Relaxed structures from a DFT study of Cu on Ga's site at the threading screw (c-type) dislocation in GaN (P63mc)

They can include metastable forms and reference structures, such as a clean host or a free molecule. Learned potentials proposed many of the starting structures, and made any amorphous part.

The defect in the dipole's cell (CuGa335N336), relaxed in r2SCAN:
672
Lattice="17.5781 -19.2567 2.5678 20.6375 19.2567 -2.5087 0 0 10.3674" pbc="T T T"
N 16.968 10.531 -1.351
N 15.379 13.297 -1.414
N 23.315 10.558 -1.3
N 24.893 13.327 -1.291
N 20.14 10.549 -1.248
N 18.542 13.313 -1.203
N 21.718 13.322 -1.167
N 20.106 16.086 -0.963
N 23.285 16.093 -0.997
Ga 13.752 8.693 -0.929
Ga 26.53 8.722 -0.871
Ga 15.347 11.449 -0.817
Ga 15.348 5.945 -0.665
Ga 24.939 5.978 -0.656
Ga 16.944 8.699 -0.692
Ga 23.335 8.723 -0.66
Ga 24.926 11.475 -0.728
Ga 20.139 8.714 -0.6
Ga 18.535 11.459 -0.629
Ga 21.731 11.469 -0.6
Ga 16.929 14.214 -0.595
Ga 18.547 5.96 -0.511
Ga 21.742 5.973 -0.506
Ga 20.122 14.215 -0.473
Ga 23.317 14.222 -0.514
N 4.246 3.237 -0.256
Ga 16.959 3.21 -0.33
Ga 20.155 3.221 -0.277
Ga 23.347 3.237 -0.336
Ga 18.504 16.964 -0.265
Ga 21.694 16.966 -0.236
Ga 12.197 0.46 0.016
Ga 15.388 0.466 -0.011
Ga 18.576 0.469 0.002
Ga 21.755 0.48 0.012
Ga 24.913 0.511 -0.017
N 32.902 3.294 -0.015
N 7.493 3.226 0.053
N 9.26 0.387 0.23
Ga 2.628 2.286 0.225
Ga 5.824 2.283 0.348
Ga 23.388 -2.268 0.377
Ga 34.445 2.268 0.379
N 28.256 -3.173 0.464
Ga 13.825 -2.282 0.481
N 9.052 5.944 0.494
N 31.222 5.986 0.512
Ga 26.575 -2.25 0.608
N 10.62 8.697 0.684
Ga 24.981 -5.023 0.773
N 8.944 -3.144 0.776
Cu 31.292 2.796 0.848
N 10.738 3.209 0.801
N 29.472 3.26 0.832
N 29.653 8.742 0.758
N 7.427 -5.925 0.923
Ga 12.242 -5.02 0.91
Ga 10.631 -2.243 0.937
Ga 9.049 2.382 0.866
Ga 7.392 5.027 0.866
Ga 32.898 5.059 0.855
N 12.223 5.939 0.963
N 28.038 5.999 0.963
N 13.794 8.692 1.027
Ga 10.649 -7.767 1.15
Ga 26.567 -7.792 1.069
N 31.374 -3.169 1.109
Ga 8.985 7.773 1.14
N 26.478 8.744 1.084
N 15.39 11.438 1.137
Ga 28.154 -5.009 1.17
N 24.895 11.5 1.227
N 5.808 -3.164 1.313
N 15.375 5.916 1.292
N 24.905 5.954 1.299
N 16.966 8.684 1.262
N 23.315 8.72 1.294
N 18.553 11.462 1.324
Ga 29.74 -7.797 1.429
Ga 9.06 -4.982 1.366
N 13.802 3.134 1.432
N 26.486 3.171 1.373
Ga 10.583 5.019 1.383
Ga 29.679 5.087 1.391
N 18.556 5.93 1.443
N 21.734 5.945 1.448
N 20.141 8.704 1.354
N 21.724 11.479 1.353
N 16.973 14.226 1.358
N 23.304 14.254 1.44
Ga 7.477 -7.769 1.507
N 34.506 -3.163 1.491
Ga 29.754 -2.206 1.529
Ga 12.165 7.781 1.526
N 20.135 14.237 1.481
N 16.976 3.163 1.627
N 23.336 3.179 1.621
Ga 28.105 7.827 1.573
Ga 13.758 10.531 1.631
Ga 31.327 -5.039 1.656
N 7.158 -0.371 1.659
N 28.275 0.364 1.674
N 20.159 3.176 1.679
Ga 26.518 10.575 1.727
N 18.544 16.997 1.688
N 21.708 17.002 1.718
Ga 5.872 -5.03 1.785
N 1.009 -0.408 1.843
N 4.155 -0.391 1.8
N 32.838 -0.345 1.823
Ga 15.349 7.778 1.83
Ga 15.368 13.255 1.818
Ga 7.391 -2.253 1.887
N 36.042 -0.401 1.898
N 15.416 0.393 1.945
N 24.99 0.409 1.946
Ga 28.118 2.305 1.917
Ga 13.753 5.024 1.861
Ga 26.53 5.058 1.85
Ga 24.931 7.812 1.863
Ga 16.951 10.524 1.88
Ga 23.332 10.56 1.929
Ga 24.924 13.322 1.937
N 29.561 -0.265 2.023
N 12.251 0.288 1.972
N 18.594 0.417 1.958
N 21.783 0.422 1.969
Ga 12.23 2.217 2.048
Ga 18.546 7.788 1.992
Ga 21.74 7.803 2.004
Ga 20.139 10.545 1.982
Ga 18.539 13.287 2.024
Ga 32.891 -2.27 2.115
Ga 16.953 5.039 2.092
Ga 23.34 5.058 2.094
Ga 21.729 13.303 2.062
N 18.61 -16.025 2.244
Ga 4.241 -2.28 2.182
N 2.613 2.35 2.181
Ga 20.149 5.049 2.163
Ga 23.315 16.059 2.229
N 15.405 -16.033 2.304
N 17.019 -2.336 2.276
N 20.212 -2.327 2.257
N 23.415 -2.327 2.334
Ga 8.801 0.342 2.305
Ga 15.383 2.286 2.313
Ga 24.941 2.313 2.295
N 5.801 2.378 2.297
N 34.415 2.36 2.347
Ga 20.12 16.043 2.264
N 13.838 -2.36 2.432
Ga 18.567 2.298 2.394
Ga 21.755 2.307 2.397
N 17.003 -13.287 2.501
N 20.211 -13.287 2.505
N 18.616 -5.069 2.481
N 21.813 -5.066 2.527
Ga 31.307 0.657 2.498
N 18.61 -10.548 2.603
N 17.015 -7.806 2.629
N 20.214 -7.808 2.612
N 15.42 -5.077 2.584
N 26.647 -2.349 2.582
Ga 2.59 0.461 2.581
Ga 5.71 0.472 2.579
N 13.811 -13.251 2.658
N 23.424 -13.294 2.685
N 15.412 -10.537 2.686
N 21.815 -10.549 2.678
N 23.414 -7.806 2.747
N 25.01 -5.057 2.727
Ga 13.846 -0.459 2.75
Ga 17.008 -0.453 2.697
Ga 20.187 -0.447 2.699
Ga 23.376 -0.438 2.724
Ga 26.574 -0.443 2.746
Ga 34.452 0.456 2.66
Ga 37.637 0.454 2.653
Ga 17.012 -16.976 2.794
N 13.814 -7.809 2.799
N 8.963 2.269 2.822
N 31.128 2.532 2.774
N 7.421 5.056 2.819
N 32.849 5.115 2.821
N 25.016 -10.557 2.908
N 12.201 -10.525 2.922
N 12.232 -5.087 2.862
N 10.678 -2.421 2.897
N 26.602 -7.806 3.024
Ga 18.617 -3.201 2.975
Ga 21.803 -3.194 3.008
Ga 4.197 3.209 2.97
Ga 15.416 -14.227 3.121
Ga 18.605 -14.224 3.055
Ga 21.791 -14.224 3.141
N 10.608 -7.764 3.107
N 28.202 -5.068 3.127
Ga 15.444 -3.208 3.065
Ga 10.714 -0.534 3.103
N 9.031 7.761 3.098
Ga 17.016 -11.47 3.236
Ga 20.201 -11.469 3.235
Ga 17.029 -5.957 3.202
Ga 20.208 -5.954 3.177
Ga 24.998 -3.177 3.177
Ga 32.862 3.243 3.245
Ga 15.434 -8.71 3.344
Ga 18.614 -8.713 3.254
Ga 21.796 -8.711 3.316
Ga 23.39 -5.949 3.301
N 9.008 -4.988 3.326
Ga 7.374 3.175 3.265
N 10.628 4.967 3.345
N 29.613 5.086 3.344
Ga 23.383 -11.473 3.395
Ga 13.837 -11.447 3.396
N 29.786 -7.805 3.386
Ga 13.853 -5.969 3.386
Ga 12.301 -3.237 3.364
Ga 24.974 -8.719 3.528
N 7.43 -7.749 3.465
N 29.924 -2.465 3.467
N 12.206 7.747 3.484
N 28.061 7.814 3.531
Ga 12.239 -8.695 3.579
Ga 26.557 -5.96 3.589
N 31.413 -5.087 3.606
N 13.792 10.521 3.587
Ga 10.652 -11.451 3.703
Ga 10.654 -5.928 3.731
N 5.841 -4.978 3.743
Ga 28.194 -3.238 3.686
Ga 8.978 5.919 3.718
Ga 31.289 5.968 3.736
N 26.484 10.572 3.683
N 7.425 -2.171 3.845
N 13.799 4.982 3.818
N 26.468 5.042 3.808
N 15.38 7.759 3.785
N 24.898 7.803 3.818
N 16.967 10.53 3.833
N 15.377 13.295 3.769
Ga 9.062 -8.685 3.915
Ga 28.151 -8.721 3.856
N 27.947 2.246 3.851
Ga 29.605 3.255 3.938
N 18.556 7.776 3.945
Ga 10.573 8.691 3.912
N 20.14 10.548 3.935
N 23.312 10.562 3.884
N 24.891 13.331 3.893
Ga 29.751 -5.974 4.012
Ga 9.076 -3.162 3.981
N 12.243 2.175 3.993
Ga 10.564 3.134 3.993
N 16.971 5.009 4.047
N 23.31 5.036 4.048
N 21.728 7.792 3.957
Ga 29.702 8.732 3.985
N 18.545 13.307 3.978
N 21.719 13.322 4.016
N 32.984 -2.258 4.059
N 4.249 -2.233 4.138
Ga 29.765 -0.654 4.081
N 20.144 5.025 4.116
Ga 7.475 -5.925 4.151
N 24.873 2.278 4.248
Ga 12.155 5.926 4.19
Ga 28.103 5.997 4.211
N 20.11 16.082 4.221
N 23.286 16.094 4.186
N 15.386 2.246 4.267
N 18.562 2.263 4.349
Ga 13.751 8.692 4.255
Ga 26.518 8.739 4.316
Ga 31.393 -3.302 4.361
N 21.73 2.273 4.351
Ga 15.346 11.448 4.367
Ga 5.89 -3.174 4.538
N 2.638 0.5 4.534
N 5.844 0.533 4.512
Ga 15.346 5.945 4.518
Ga 24.923 5.988 4.527
Ga 16.943 8.699 4.492
Ga 23.33 8.727 4.524
Ga 24.922 11.481 4.457
N 31.324 0.47 4.551
N 34.498 0.491 4.612
N 37.667 0.492 4.607
Ga 26.498 3.252 4.608
Ga 20.137 8.715 4.584
Ga 18.536 11.456 4.554
Ga 21.729 11.47 4.584
Ga 16.933 14.203 4.588
Ga 34.519 -3.226 4.713
N 13.777 -0.507 4.706
N 16.98 -0.49 4.652
N 20.161 -0.484 4.653
N 23.315 -0.483 4.676
N 26.399 -0.493 4.701
Ga 13.744 3.197 4.654
Ga 18.544 5.961 4.672
Ga 21.735 5.976 4.677
Ga 20.123 14.212 4.711
Ga 23.316 14.223 4.67
N 16.995 -16.915 4.752
N 18.6 -3.226 4.93
Ga 7.501 -0.404 4.898
Ga 28.007 0.503 4.917
N 4.246 3.237 4.927
Ga 16.955 3.211 4.854
Ga 20.145 3.223 4.907
Ga 23.323 3.242 4.85
Ga 18.508 16.954 4.921
Ga 21.696 16.965 4.948
N 18.601 -14.176 5.009
N 15.393 -3.229 5.022
N 21.802 -3.226 4.964
Ga 32.883 -0.483 5.009
Ga 4.25 -0.449 5.033
N 15.401 -14.175 5.078
N 21.799 -14.17 5.094
N 20.211 -5.966 5.131
N 25.006 -3.229 5.136
Ga 1.048 -0.461 5.071
Ga 36.077 -0.473 5.125
N 10.462 -0.405 5.084
N 17.005 -11.44 5.19
N 20.207 -11.44 5.188
N 18.61 -8.703 5.207
N 17.006 -5.964 5.157
Ga 12.196 0.461 5.2
Ga 15.385 0.467 5.173
Ga 18.569 0.469 5.186
Ga 21.739 0.481 5.196
Ga 24.879 0.509 5.173
N 7.493 3.225 5.237
N 32.825 3.23 5.2
N 23.409 -11.455 5.349
N 15.406 -8.697 5.298
N 21.813 -8.709 5.27
N 13.796 -5.957 5.342
N 23.415 -5.971 5.258
N 12.166 -3.202 5.328
N 13.807 -11.426 5.351
N 9.26 0.387 5.414
Ga 2.628 2.286 5.408
Ga 15.403 -16.056 5.524
Ga 18.593 -16.052 5.472
N 12.199 -8.691 5.535
N 25.012 -8.727 5.484
N 26.61 -5.974 5.548
Ga 17.008 -2.283 5.505
Ga 20.194 -2.28 5.485
Ga 5.824 2.283 5.531
N 28.224 -3.201 5.639
Ga 23.377 -2.269 5.558
Ga 34.467 2.264 5.556
Ga 17.009 -13.302 5.729
Ga 20.191 -13.299 5.734
N 10.606 -11.445 5.662
N 10.589 -5.928 5.691
Ga 18.611 -5.034 5.711
Ga 13.825 -2.281 5.664
N 9.051 5.942 5.678
N 31.231 5.968 5.695
Ga 18.607 -10.545 5.833
N 28.197 -8.736 5.813
Ga 20.204 -7.79 5.842
Ga 15.426 -5.035 5.814
Ga 21.796 -5.033 5.756
Ga 26.548 -2.256 5.78
Ga 31.279 2.243 5.827
Ga 13.838 -13.284 5.889
Ga 23.374 -13.308 5.911
Ga 15.428 -10.538 5.918
Ga 21.791 -10.548 5.907
N 9.018 -8.689 5.871
Ga 17.02 -7.788 5.86
N 29.594 3.205 5.881
N 10.619 8.693 5.868
N 29.659 8.733 5.941
Ga 13.834 -7.785 6.03
Ga 23.387 -7.794 5.975
N 29.789 -5.964 5.969
Ga 24.973 -5.03 5.955
N 8.944 -3.142 5.96
N 10.738 3.209 5.984
Ga 7.391 5.026 6.05
Ga 24.976 -10.563 6.135
N 7.426 -5.92 6.107
Ga 12.242 -5.019 6.094
Ga 10.631 -2.242 6.121
Ga 9.049 2.382 6.05
Ga 32.88 5.029 6.052
N 12.223 5.938 6.147
Ga 12.241 -10.533 6.151
N 28.081 5.959 6.167
N 13.794 8.688 6.211
Ga 10.65 -7.763 6.334
Ga 26.563 -7.799 6.25
Ga 28.139 -5.031 6.348
N 31.369 -3.17 6.292
Ga 8.984 7.77 6.324
N 26.491 8.729 6.271
N 15.392 11.43 6.32
N 16.967 8.681 6.446
N 24.9 11.495 6.412
Ga 9.06 -4.98 6.55
N 5.808 -3.162 6.497
N 15.375 5.915 6.476
N 24.914 5.95 6.483
N 20.143 8.702 6.538
N 23.319 8.717 6.479
N 18.556 11.457 6.508
N 21.727 11.478 6.538
N 16.979 14.209 6.542
Ga 29.739 -7.8 6.613
N 13.802 3.133 6.616
N 26.518 3.165 6.568
Ga 10.583 5.018 6.567
Ga 29.73 5.009 6.562
N 18.557 5.929 6.627
N 21.738 5.944 6.633
N 23.306 14.252 6.625
Ga 7.475 -7.764 6.691
N 34.519 -3.181 6.667
Ga 29.688 -2.258 6.657
Ga 12.164 7.779 6.71
N 20.136 14.235 6.665
Ga 31.324 -5.041 6.841
N 7.159 -0.37 6.844
N 16.976 3.162 6.811
N 23.342 3.181 6.808
Ga 28.122 7.804 6.759
Ga 13.757 10.527 6.815
N 28.191 0.374 6.888
N 20.16 3.176 6.864
Ga 26.524 10.567 6.911
N 18.538 16.992 6.875
N 21.706 17.001 6.902
Ga 5.872 -5.028 6.969
N 1.015 -0.41 7.027
N 4.158 -0.39 6.984
N 32.881 -0.393 6.977
Ga 13.753 5.023 7.045
Ga 26.541 5.053 7.032
Ga 15.349 7.777 7.014
Ga 24.936 7.808 7.047
Ga 15.37 13.246 7.001
Ga 7.392 -2.252 7.071
N 36.059 -0.414 7.085
N 15.415 0.393 7.129
N 18.591 0.417 7.142
N 24.964 0.413 7.135
Ga 28.178 2.317 7.067
Ga 16.952 10.521 7.063
Ga 23.334 10.558 7.113
Ga 24.926 13.319 7.12
N 29.445 -0.317 7.224
N 12.25 0.287 7.156
N 21.775 0.424 7.153
Ga 12.231 2.216 7.233
Ga 18.548 7.787 7.176
Ga 21.742 7.802 7.188
Ga 20.142 10.543 7.166
Ga 18.543 13.28 7.209
Ga 21.73 13.302 7.245
Ga 32.904 -2.301 7.291
Ga 16.953 5.038 7.276
Ga 20.151 5.049 7.347
Ga 23.345 5.058 7.28
N 18.609 -16.023 7.427
Ga 4.242 -2.279 7.366
N 20.208 -2.327 7.441
N 2.618 2.35 7.365
Ga 20.118 16.043 7.449
Ga 23.314 16.058 7.413
N 15.401 -16.023 7.481
N 17.017 -2.336 7.46
N 23.406 -2.326 7.517
Ga 8.802 0.342 7.489
Ga 15.383 2.286 7.497
Ga 24.951 2.314 7.476
N 34.459 2.339 7.511
N 5.803 2.378 7.481
N 13.837 -2.361 7.616
Ga 18.568 2.298 7.579
Ga 21.758 2.307 7.581
N 17.001 -13.287 7.684
N 20.211 -13.287 7.689
N 18.614 -5.07 7.665
N 21.809 -5.066 7.71
N 13.796 -13.281 7.845
N 18.608 -10.549 7.787
N 17.012 -7.81 7.813
N 20.212 -7.809 7.796
N 15.419 -5.078 7.768
N 26.627 -2.349 7.759
Ga 34.467 0.438 7.84
Ga 2.593 0.461 7.765
Ga 5.711 0.473 7.763
Ga 31.362 0.477 7.814
Ga 37.644 0.451 7.837
N 31.282 2.36 7.832
N 23.423 -13.296 7.868
N 21.814 -10.55 7.861
N 15.406 -10.547 7.871
N 23.411 -7.808 7.931
N 25.002 -5.061 7.912
Ga 13.845 -0.459 7.934
Ga 17.007 -0.453 7.881
Ga 20.183 -0.446 7.883
Ga 23.366 -0.436 7.908
Ga 26.555 -0.436 7.905
Ga 17.013 -16.974 7.976
N 13.813 -7.812 7.983
N 12.231 -5.089 8.046
N 8.964 2.269 8.007
N 7.421 5.057 8.003
N 32.852 5.081 7.998
N 25.013 -10.563 8.091
N 12.2 -10.533 8.107
N 10.677 -2.422 8.081
Ga 18.605 -14.223 8.239
N 26.594 -7.821 8.206
Ga 15.443 -3.209 8.249
Ga 18.615 -3.202 8.159
Ga 21.798 -3.194 8.192
Ga 4.199 3.21 8.154
Ga 15.418 -14.226 8.311
Ga 21.79 -14.225 8.325
N 10.609 -7.768 8.291
N 28.176 -5.11 8.305
Ga 10.714 -0.535 8.288
N 9.031 7.762 8.282
Ga 17.016 -11.471 8.42
Ga 20.2 -11.469 8.419
Ga 18.613 -8.714 8.438
Ga 17.027 -5.96 8.386
Ga 20.206 -5.955 8.361
Ga 24.986 -3.178 8.358
Ga 7.375 3.176 8.449
Ga 32.9 3.191 8.422
Ga 15.431 -8.716 8.528
Ga 21.794 -8.713 8.5
Ga 23.384 -5.951 8.485
N 9.008 -4.99 8.51
Ga 12.301 -3.239 8.548
N 10.629 4.967 8.529
N 29.665 4.965 8.532
Ga 13.83 -11.464 8.579
Ga 23.381 -11.476 8.579
N 7.433 -7.753 8.649
N 29.783 -7.814 8.569
Ga 13.853 -5.971 8.57
N 29.868 -2.601 8.584
Ga 24.968 -8.727 8.712
N 12.206 7.747 8.668
N 28.079 7.779 8.713
Ga 12.239 -8.701 8.763
Ga 26.538 -5.981 8.777
N 31.412 -5.109 8.789
N 13.792 10.523 8.771
Ga 10.654 -11.465 8.888
Ga 10.654 -5.931 8.915
N 5.842 -4.98 8.927
Ga 28.136 -3.292 8.864
Ga 8.979 5.92 8.902
Ga 31.298 5.94 8.917
N 26.49 10.559 8.866
Ga 28.148 -8.726 9.039
N 7.425 -2.171 9.029
N 28.07 2.249 9.041
N 13.8 4.982 9.002
N 26.485 5.024 8.985
N 15.38 7.759 8.969
N 24.905 7.793 9.001
Ga 9.064 -8.692 9.098
N 18.558 7.775 9.129
N 21.732 7.79 9.141
Ga 10.573 8.692 9.095
Ga 29.745 -5.985 9.195
Ga 9.076 -3.164 9.164
N 32.988 -2.309 9.233
Ga 29.708 -0.841 9.189
N 12.244 2.175 9.177
Ga 10.565 3.134 9.177
Ga 29.804 3.124 9.205
N 16.973 5.009 9.231
N 23.321 5.033 9.233
Ga 29.706 8.72 9.169
Ga 7.475 -5.928 9.334
N 4.249 -2.233 9.322
N 20.149 5.023 9.3
N 24.913 2.277 9.426
Ga 12.156 5.926 9.374
Ga 28.136 5.948 9.377
Ga 31.385 -3.322 9.538
N 15.389 2.246 9.451
N 18.569 2.263 9.533
N 21.747 2.272 9.535
Ga 5.89 -3.175 9.722
N 31.206 0.131 9.669
N 2.633 0.499 9.718
N 5.842 0.533 9.696
N 16.984 -0.49 9.836
N 20.173 -0.482 9.838
N 34.449 0.477 9.796
N 37.653 0.488 9.792
Ga 13.746 3.196 9.838
Ga 26.549 3.245 9.784
N 17.007 -16.918 9.933
Ga 34.518 -3.244 9.898
N 13.779 -0.507 9.89
N 23.343 -0.48 9.863
N 26.47 -0.471 9.872
N 18.604 -3.225 10.114
N 21.811 -3.223 10.149
Ga 7.5 -0.404 10.082
Ga 28.041 0.57 10.101
N 18.603 -14.176 10.193
N 15.395 -3.23 10.206
Ga 32.849 -0.525 10.223
Ga 4.248 -0.45 10.217
N 15.406 -14.181 10.266
N 21.8 -14.169 10.278
N 17.007 -5.964 10.34
N 20.214 -5.964 10.315
N 25.026 -3.216 10.321
Ga 1.04 -0.461 10.254
Ga 36.053 -0.472 10.305
N 10.462 -0.405 10.268
N 17.006 -11.441 10.374
N 20.208 -11.439 10.372
N 18.61 -8.703 10.391
N 23.421 -5.966 10.442
N 23.41 -11.453 10.533
N 13.806 -11.436 10.532
N 15.406 -8.7 10.482
N 21.815 -8.707 10.454
N 13.796 -5.959 10.526
N 12.167 -3.203 10.512
Ga 15.419 -16.063 10.714
Ga 18.599 -16.052 10.656
N 12.198 -8.698 10.719
N 25.015 -8.723 10.669
N 26.619 -5.964 10.737
Ga 17.01 -2.283 10.689
Ga 20.199 -2.279 10.669
N 10.608 -11.466 10.845
Ga 17.011 -13.303 10.914
Ga 20.192 -13.298 10.918
N 10.589 -5.932 10.874
Ga 18.613 -5.034 10.895
Ga 21.799 -5.031 10.94
Ga 18.607 -10.545 11.017
N 28.198 -8.734 10.997
Ga 17.02 -7.789 11.044
Ga 20.205 -7.789 11.026
Ga 15.427 -5.036 10.998
Ga 13.834 -13.297 11.071
Ga 23.375 -13.306 11.095
Ga 15.426 -10.542 11.1
Ga 21.792 -10.546 11.091
N 9.02 -8.699 11.055
Ga 13.833 -7.788 11.213
Ga 23.39 -7.791 11.16
N 29.791 -5.961 11.152
Ga 24.978 -10.56 11.319
Ga 12.24 -10.543 11.333
